Calculated properties

RPBE on rescaled r2SCAN geometries run on Cu (space group Fm-3m), free-standing 1.24 nm thick (111) film, 6 atomic layers, with 9 F atoms/nm² adsorbed in an ordered layer on the top face, 300 K, current along [1-21] (remark: not checked against measurements) finished: ballistic conductance per width = 15.3 G₀/nm, ballistic conductance per cross-sectional area = 0.931 ×10¹⁵ S/m², ratio to the bulk's ballistic conductance per area = 0.868, ratio to the bulk's conductivity (at the same constant relaxation time) = 0.719, ratio to the clean film's ballistic conductance (along the same crystal direction) = 0.873
RPBE on rescaled r2SCAN geometries run on cubic Ir (space group Fm-3m), freestanding 0.27 nm (110) film, 2-atomic-layer film with current flowing along [001] at 300 K (remark: not checked against measurements) finished: ballistic conductance per width = 4.66 G₀/nm, ballistic conductance per cross-sectional area = 1.31 ×10¹⁵ S/m², ratio to the bulk's ballistic conductance per area = 0.653, ratio to the bulk's conductivity (at the same constant relaxation time) = 0.330
PBEsol on rescaled r2SCAN geometries run on cubic Ag (space group Fm-3m), freestanding 4.03 nm (111) film, 17-atomic-layer film with current flowing along [1-21] at 300 K (remark: not checked against measurements) finished: ballistic conductance per width (Fermi level shifted by -0.2 eV) = 42.6 G₀/nm, ballistic conductance per width (Fermi level shifted by -0.1 eV) = 43.3 G₀/nm, ballistic conductance per width (Fermi level shifted by +0.1 eV) = 43.9 G₀/nm, ballistic conductance per width (Fermi level shifted by +0.2 eV) = 44.1 G₀/nm
RPBE on rescaled r2SCAN geometries run on CuAl2 (space group I4/mcm), free-standing 3.11 nm thick (110) film, 29 atomic layers, both faces Al-terminated and cut 1.35 Å above the next Al layer, 300 K, current along [001] (remark: not checked against measurements) finished: ballistic conductance per width (Fermi level shifted by -0.2 eV) = 34.3 G₀/nm, ballistic conductance per width (Fermi level shifted by -0.1 eV) = 36.9 G₀/nm, ballistic conductance per width (Fermi level shifted by +0.1 eV) = 36.1 G₀/nm, ballistic conductance per width (Fermi level shifted by +0.2 eV) = 34.0 G₀/nm
RPBE on rescaled r2SCAN geometries run on hexagonal MoP (space group P-6m2), freestanding 0.56 nm (10-10) film, asymmetric slab of 4 atomic layers, P-terminated top surface, T = 300 K, transport along [1-210] (remark: not checked against measurements) finished: ballistic conductance per width = 3.52 G₀/nm, ballistic conductance per cross-sectional area = 0.484 ×10¹⁵ S/m², ratio to the bulk's ballistic conductance per area = 0.801, ratio to the bulk's conductivity (at the same constant relaxation time) = 0.509
PBEsol on rescaled r2SCAN geometries run on hexagonal VSi2 (space group P6222), freestanding 0.42 nm (0001) film, 2-atomic-layer film with current flowing along [10-10] at 300 K (remark: not checked against measurements) finished: ballistic conductance per width (Fermi level shifted by -0.2 eV) = 2.77 G₀/nm, ballistic conductance per width (Fermi level shifted by -0.1 eV) = 2.10 G₀/nm, ballistic conductance per width (Fermi level shifted by +0.1 eV) = 2.40 G₀/nm, ballistic conductance per width (Fermi level shifted by +0.2 eV) = 2.93 G₀/nm
PBEsol + non-self-consistent spin-orbit coupling on rescaled r2SCAN geometries run on cubic Ta (space group Im-3m), freestanding 0.94 nm (110) film, 4-atomic-layer film with current flowing along [001] at 300 K (remark: not checked against measurements) finished: ballistic conductance per width = 19.3 G₀/nm, ballistic conductance per cross-sectional area = 1.61 ×10¹⁵ S/m², ratio to the bulk's ballistic conductance per area = 0.867, ratio to the bulk's conductivity (at the same constant relaxation time) = 0.747
RPBE on rescaled r2SCAN geometries run on Al3Sc (space group Pm-3m), free-standing 0.72 nm thick (110) film, 5 atomic layers, both faces Al-terminated, 300 K, current along [001] (remark: not checked against measurements) finished: ballistic conductance per width = 7.31 G₀/nm, ballistic conductance per cross-sectional area = 0.775 ×10¹⁵ S/m², ratio to the bulk's ballistic conductance per area = 1.35, ratio to the bulk's conductivity (at the same constant relaxation time) = 1.00
PBEsol on rescaled r2SCAN geometries run on cubic RuAl (space group Pm-3m), freestanding 0.42 nm (110) film, 2-atomic-layer film with current flowing along [1-10] at 300 K (remark: not checked against measurements) finished: ballistic conductance per width = 5.92 G₀/nm, ballistic conductance per cross-sectional area = 1.09 ×10¹⁵ S/m², ratio to the bulk's ballistic conductance per area = 0.795, ratio to the bulk's conductivity (at the same constant relaxation time) = 0.655
PBEsol + non-self-consistent spin-orbit coupling on rescaled r2SCAN geometries run on cubic IrAl (space group Pm-3m), freestanding 1.05 nm (100) film, 7-atomic-layer slab, Al termination on both surfaces, 300 K, current ∥ [011] (remark: not checked against measurements; run without spin, though it may be magnetic) finished: ballistic conductance per width (Fermi level shifted by -0.2 eV) = 5.41 G₀/nm, ballistic conductance per width (Fermi level shifted by -0.1 eV) = 6.77 G₀/nm, ballistic conductance per width (Fermi level shifted by +0.1 eV) = 8.08 G₀/nm, ballistic conductance per width (Fermi level shifted by +0.2 eV) = 8.12 G₀/nm
PBEsol on rescaled r2SCAN geometries run on cubic Mo (space group Im-3m), freestanding 0.63 nm (100) film, 4 atomic planes, ordered array of 10.1 N adatoms per nm² on the upper surface, at 300 K, current flow in the [001] direction (remark: not checked against measurements; functionals differ widely on its moments) finished: ballistic conductance per width (Fermi level shifted by -0.2 eV) = 8.91 G₀/nm, ballistic conductance per width (Fermi level shifted by -0.1 eV) = 9.89 G₀/nm, ballistic conductance per width (Fermi level shifted by +0.1 eV) = 10.8 G₀/nm, ballistic conductance per width (Fermi level shifted by +0.2 eV) = 10.8 G₀/nm
RPBE on rescaled r2SCAN geometries run on cubic PtAl (space group P213), freestanding 0.98 nm (100) film, 8-atomic-layer slab, Al/Pt termination on both sides, each cleaved 0.92 Å above the next Al/Pt layer, in-plane current along the more conductive <100> direction at 300 K (remark: not checked against measurements) finished: ballistic conductance per width (Fermi level shifted by -0.2 eV) = 4.72 G₀/nm, ballistic conductance per width (Fermi level shifted by -0.1 eV) = 5.17 G₀/nm, ballistic conductance per width (Fermi level shifted by +0.1 eV) = 5.25 G₀/nm, ballistic conductance per width (Fermi level shifted by +0.2 eV) = 4.24 G₀/nm